DFT results

crystal  space group  system  theory  remark  result
3C-SiC  F-43m  Ag on Si's site, 3C polytype, charge 0, spin 3/2, about Td symmetry  r²SCAN on HSE06 geometries  -  combined contribution of all silver atoms to the net spin magnetisation 0.45 electrons; combined contribution of all carbon atoms to the net spin magnetisation 2.38 electrons; combined contribution of all silicon atoms to the net spin magnetisation 0.17 electrons
rutile germanium dioxide  #136  silver replacing germanium, charge 0, spin 1/2, about D2h symmetry  PBEsol on HSE06 geometries  -  combined contribution of all silver atoms to the net spin magnetisation 0.38 electrons; combined contribution of all germanium atoms to the net spin magnetisation 0.02 electrons; combined contribution of all oxygen atoms to the net spin magnetisation 0.60 electrons
zinc-blende SiGe  #216  silver replacing silicon, ordered alloy, spin-1 center in the -1 charge state, nearly C_3v symmetric  DD-PBE0 on HSE06 geometries  the ground state is unsure  combined contribution of all silver atoms to the net spin magnetisation 0.27 electrons; combined contribution of all germanium atoms to the net spin magnetisation 1.15 electrons; combined contribution of all silicon atoms to the net spin magnetisation 0.57 electrons